Im-3m Ta(110) on Pn-3m Ag2O(110) was studied in r2SCAN+rVV10, where its shortest interfacial contact distance equals 1.96 Å and its dipole potential step across the interface equals 0.977 eV.
tetragonal V3B2(201)/tetragonal SnO2(100) was studied in r2SCAN+rVV10, where its shortest interfacial contact distance equals 1.41 Å and its dipole potential step across the interface equals -1.35 eV.
P63/mmc C(0001) on Pm-3m Ca3PN(110) was studied in r2SCAN+rVV10, where its shortest interfacial contact distance equals 2.76 Å and its dipole potential step across the interface equals 2.04 eV.
Within r2SCAN+rVV10, tetragonal MoSi2(001)/thortveitite-type In2Si2O7(010) is found to have a shortest interfacial contact distance of 1.73 Å and a dipole potential step across the interface of 1.11 eV.
cubic VN(100)/rock-salt CdO(100) was studied in r2SCAN+rVV10, where its shortest interfacial contact distance equals 2.03 Å and its dipole potential step across the interface equals -0.130 eV.
Within r2SCAN+rVV10, fcc Ag(100)/monoclinic Y2SiO5(10-1) is found to have a shortest interfacial contact distance of 2.29 Å and a dipole potential step across the interface of 0.0529 eV.
Within r2SCAN+rVV10, fcc Al(100)/tetragonal ZrO2(100), lattice match 4 is found to have a shortest interfacial contact distance of 1.82 Å and a dipole potential step across the interface of 1.93 eV.
cubic ZrIr3(110)/cubic LaAlO3(110) was studied in r2SCAN+rVV10, where its shortest interfacial contact distance equals 2.05 Å and its dipole potential step across the interface equals 0.190 eV.
Within r2SCAN+rVV10, Pm-3m FeCo(110) on P-421m BaS3(100) is found to have a shortest interfacial contact distance of 2.16 Å and a dipole potential step across the interface of -0.527 eV.
I-42d MgGeAs2(001) on Fd-3m Si(100), fit 2 was studied in r2SCAN+rVV10, where its shortest interfacial contact distance equals 2.39 Å.
tetragonal Sn(100)/tetragonal KInTe2(100) was studied in r2SCAN+rVV10, where its shortest interfacial contact distance equals 3.27 Å and its dipole potential step across the interface equals -0.0962 eV.
fcc Cu(111)/hexagonal MoSe2(0001) was studied in r2SCAN+rVV10, where its shortest interfacial contact distance equals 2.51 Å and its dipole potential step across the interface equals 0.468 eV.